First-principles data

Within rev-vdW-DF2, an ordered monolayer of the thiol C8H18S (R-SH → RS* + ½ H2, R = octyl) on bare Cu(110) surface (surface density 4.46 molecules per nm², 2 in each cell) (remark: this kind of calculation missed its lab check; without the metal adatoms that real thiolates bind; such changes were mostly too negative; a thicker slab binds a little more weakly) is found to have a work function shift ΔΦ on coating of -0.65 eV.
Within DFT-r2SCAN, an In atom (neighbours O at 2.08, 2.11, 2.15, 2.17 and 2.20 Å; nearest metal Zn at 3.12 Å; 2.37 Å from the defect) at an O vacancy with one H 3.1 Å away (charge 0; as H on metal; the missing O was bonded to 1 In, 1 Ga and 2 Zn; the metals nearest to the vacant site are Zn at 1.9 Å, In at 2.2 Å, In at 2.4 Å, Ga at 2.7 Å and Ga at 3.4 Å) in amorphous InGaZnO_x (In/Ga/Zn molar ratio 4/2/3) (remark: a learned potential made the glass; it may ionize in a larger cell; this form is never the stable one in HSE06) is found to have a s-like net spin within the atom's PAW radius of 0.006 electrons, a p-orbital spin population in the atom's PAW sphere of 0.001 electrons and a d contribution to the atomic spin moment inside the PAW sphere of 0.001 electrons.
Within DD-r2SCAN, a complex of a missing oxygen atom and carbon incorporated on the nitrogen sublattice in sinoite (Si<sub>2</sub>N<sub>2</sub>O) (ground-state structure at each charge state q) (remark: the supercell may bias an open shell's anisotropy; not checked against measurements) is found to have an algebraically smallest eigenvalue of P<sub>ij</sub>, the elastic dipole tensor, in the 0 charge state (positive if the crystal expands) of -15.5 eV, an intermediate eigenvalue of the elastic dipole tensor in charge state 0 (positive for lattice expansion) of -1.3 eV and a largest eigenvalue of the defect force-dipole tensor at charge 0 (positive when the defect expands the lattice) of 3.3 eV.
Ir(CH<sub>2</sub>CHCH<sub>2</sub>)<sub>3</sub>* → Ir(CH<sub>2</sub>CHCH<sub>2</sub>)<sub>2</sub>* + CH<sub>2</sub>CHCH<sub>2</sub>* on CH<sub>3</sub>C-precovered Ir(111) (3.7 CH<sub>3</sub>C/nm²) (periodic surface cell of 1.61 square nanometres) was studied in harmonic transition-state theory on RPBE//rev-vdW-DF2 (remark: the reactant is unbound in this method, so this means little), where its log10(k<sub>1</sub>/s⁻¹), forward step, T = 200 °C equals -1.1, its log10(k<sub>1</sub>/s⁻¹), forward step, T = 300 °C equals 1.4 and its log10(k<sub>1</sub>/s⁻¹), forward step, T = 400 °C equals 3.2.